{"compound": "InGa2N3", "space_group": "Cc", "method": "HSE06", "computed band gap [eV]": 1.90}
{"compound": "Li2WN2", "space_group": "P63/mmc", "method": "HSE06", "computed band gap [eV]": 1.27}